First-principles data

Be on Al's site in YMgAlSe4 (Imma) was studied in r²SCAN+rVV10 with HSE06 band edges, where its transition level above valence band (0/-1) equals 0.35 eV and its transition level below conduction band (0/-1) equals 1.05 eV.
Oxygen-site nitrogen neighboring hydrogen in an interstitial position in β-gallium sesquioxide was studied in DFT-HSE06 (remark: N_O–H_i(+5) may not be converged), where its binding energy (positive if they attract) (Fermi level at the host's own trapped hole's level) equals -1.10 eV.
Hafnium-site calcium neighboring lithium in an interstitial position in monoclinic hafnium(IV) oxide was studied in DFT-HSE06 (remark: the host may rearrange around Ca_Hf–Li_i(+1); the host may rearrange around Ca_Hf(0)), where its binding energy (positive if they attract) (Fermi level at the host's own trapped hole's level) equals 0.16 eV.
Within r²SCAN with HSE06 band edges, S vacancy in Cu2Al2TeS3 (C2) (site 4c at 0.25 0.28 0.74, in the growth that favours it most) (remark: further charges may be stable) is found to have a formation energy with Fermi level at valence band top (charge +2) of 0.72 eV, a formation energy with Fermi level at valence band top (charge 0) of 2.03 eV, a formation energy with Fermi level at valence band top (charge -1) of 3.83 eV, a formation energy with Fermi level at valence band top (charge -2) of 6.24 eV and a formation energy with Fermi level at valence band top (charge -3) of 9.18 eV.
Within r²SCAN+rVV10 with HSE06 band edges, selenium-site oxygen in GaSe2 (No. 1) (at (0.84, 0.42, 0.97), Wyckoff 1a) is found to have a unpaired electrons (charge 0) of 0.00 and a unpaired electrons (charge -1) of 1.
Within DFT-HSE06, the (01-12) facet of PtCa4O6 (No. 167) (terminated by half a layer of O over half a layer of PtO and Ca, from the bulk band edges) is found to have an electron affinity of 1.55 eV.
Hydrogen in an interstitial position in 3R-tungsten(IV) selenide was studied in r²SCAN+rVV10 with HSE06 band edges, where its unpaired electrons (charge +1) equals 0.00 and its unpaired electrons (charge 0) equals 1.
A sulfur vacancy defect in Sb2SeS2 (No. 62) (growth environment most conducive to this defect, lattice site 4c (0.36, 0.25, 0.77)) was studied in r²SCAN+rVV10 with HSE06 band edges (remark: By its imaginary polar vibration the perfect crystal would distort at 0 K, and these numbers are for the undistorted form), where its formation energy with Fermi level at valence band top (charge +2) equals 0.30 eV, its formation energy with Fermi level at valence band top (charge +1) equals 0.59 eV, its formation energy with Fermi level at valence band top (charge 0) equals 0.44 eV, its formation energy with Fermi level at valence band top (charge -1) equals 1.12 eV and its formation energy with Fermi level at valence band top (charge -2) equals 1.88 eV.
L12-ordered Pt3Co was studied in DFT-r2SCAN, where its magnetisation equals 0.62 T and its spin polarisation at Fermi level equals -8 %. In experiments on it, the saturation magnetisation is 0.377 T.
Within DFT-r2SCAN, the (150) surface of LaFeSi2 (Cmcm) (ending in Fe over Si) is found to have a moment within spheres of topmost atoms (Fe) of 2.53 μB.
Within DFT-HSE06, selenium-site nitrogen in Ba2SiSe4 (No. 11) (Wyckoff 4f, x = 0.01, y = 0.51, z = 0.28) (remark: further charges may be stable) is found to have a transition level above valence band (0/-1) of 0.76 eV and a transition level below conduction band (0/-1) of 2.49 eV.
Within r²SCAN with HSE06 band edges, a strontium vacancy defect in ordered Ba1.5Sr0.5ZnWO6 (No. 160) (remark: further charges may be stable) is found to have a transition level above valence band (+4/+2) of 0.02 eV, a transition level below conduction band (+4/+2) of 4.46 eV, a transition level above valence band (+2/-2) of 0.94 eV and a transition level below conduction band (+2/-2) of 3.54 eV.
Within DFT-r2SCAN, the (10-10) facet of Mn2Nb Laves phase (terminated by Mn over 2 Nb) is found to have an outer atoms move out from slab middle (Mn) of 0.12 Å.
The (110) facet of Sn2Mg6Ge (No. 71) (terminated by 3 Mg over Sn2Ge, from the bulk band edges) was studied in DFT-HSE06, where its ionization energy equals 3.30 eV.
Within DFT-r2SCAN, oxygen-site chlorine neighboring zirconium-site yttrium in baddeleyite (zirconium(IV) oxide) is found to have a metastable transition level above valence band (+4/+3) of -0.32 eV and a metastable transition level above valence band (+1/0) of -0.04 eV.
Within r²SCAN+rVV10 with HSE06 band edges, an arsenic vacancy defect in cadmium diarsenide (No. 98) (growth conditions giving the lowest defect formation energy) is found to have a formation energy with Fermi level at valence band top (charge +1) of 0.86 eV, a formation energy with Fermi level at valence band top (charge 0) of 1.78 eV and a formation energy with Fermi level at valence band top (charge -1) of 2.99 eV.
The (100) facet of orthorhombic zirconium phosphate tungstate (terminated by O over O, O and P) was studied in DFT-r2SCAN, where its surface energy equals 0.82 J/m².
Sn2P2S6 (C2/m) was studied in r²SCAN+rVV10, where its formation energy equals -0.35 eV per atom.
Within DFT-r2SCAN, the (102) facet of Cu2AgAsS4 (No. 121) (terminated by S over AgCu2AsS2) is found to have a tensile surface stress averaged over directions of 0.8 N/m.
Within r²SCAN with HSE06 band edges, N on S's site in Zn4SeS3 (R3m) (site 3a at 0 0 0.56) is found to have a transition level above valence band (0/-1) of 0.13 eV and a transition level below conduction band (0/-1) of 2.59 eV.
The (001) facet of Sn2OF5 (No. 12) (terminated by half a layer of Sn over F, from the bulk band edges) was studied in DFT-r2SCAN, where its electron affinity equals 4.46 eV.
Within r²SCAN+rVV10 with HSE06 band edges, promethium-site magnesium in PmPr2Cs3S6 (No. 12) (growth conditions giving the lowest defect formation energy) (remark: further charges may be stable) is found to have a formation energy with Fermi level in mid gap of 1.02 eV.
Within DFT-r2SCAN, the (001) facet of Ru3W (No. 59) (terminated by 2 Ru over WRu) is found to have an outer atoms move out from slab middle (Ru) of -0.09 Å.
Within r²SCAN with HSE06 band edges, antisite aluminum on the gallium sublattice in Al2GaP3 (No. 9) (growth conditions giving the lowest defect formation energy) is found to have a formation energy with Fermi level at valence band top (charge 0) of -0.01 eV.
Within DFT-HSE06, an indium vacancy defect in CuAu-I ordered In0.5Ga0.5As (ordered alloy) (remark: v_In can rearrange into a lower defect) is found to have a transition level above valence band (0/-1) of 0.07 eV, a transition level below conduction band (0/-1) of 0.56 eV, a transition level above valence band (-1/-2) of 0.46 eV and a transition level below conduction band (-1/-2) of 0.17 eV.
Zn on Al's site next to Zn on Al's site in alpha-Al2O3 (R-3c) was studied in DFT-HSE06, where its transition level above valence band (+2/+1) equals 0.23 eV, its transition level below conduction band (+2/+1) equals 7.87 eV, its transition level above valence band (+1/0) equals 0.54 eV, its transition level below conduction band (+1/0) equals 7.56 eV, its transition level above valence band (0/-1) equals 1.01 eV and its transition level below conduction band (0/-1) equals 7.09 eV.
The (100) surface of Ru2NbAl (Fm-3m) (ending in 2 Ru over NbAl) was studied in DFT-r2SCAN, where its work function equals 3.96 eV.
Antisite calcium on the bismuth sublattice in Bi2CaO4 (No. 15) (Wyckoff position 8f (0.08, 0.26, 0.99), at the chemical potential limit most favorable to the defect) was studied in r²SCAN with HSE06 band edges, where its formation energy with Fermi level in mid gap equals 0.95 eV.
An oxygen vacancy defect in P2Te2O9 (No. 9) (Wyckoff site 4a, (x, y, z) = (0.07, 0.09, 0.17), atomic chemical potentials minimizing the defect formation energy) was studied in r²SCAN with HSE06 band edges, where its formation energy with Fermi level at valence band top (charge +2) equals -3.26 eV, its formation energy with Fermi level at valence band top (charge +1) equals -0.03 eV, its formation energy with Fermi level at valence band top (charge 0) equals 2.31 eV, its formation energy with Fermi level at valence band top (charge -1) equals 6.28 eV and its formation energy with Fermi level at valence band top (charge -2) equals 10.31 eV.
Within DFT-HSE06, the (001) facet of dipotassium sodium citrate (No. 2) (terminated by H over O, from the bulk band edges) is found to have an electron affinity of 0.01 eV.
Sodium-site magnesium in AgNa4F5 (No. 71) (lattice site 4i, frac. coords [0, 0, 0.2]) was studied in r²SCAN with HSE06 band edges (remark: further charges may be stable), where its unpaired electrons (charge +1) equals 0.00 and its unpaired electrons (charge 0) equals 1.
Within r²SCAN+rVV10, the (211) facet of barium monosulfide (No. 221) (terminated by half a layer of BaS over BaS) is found to have a tensile surface stress averaged over directions of 2.1 N/m.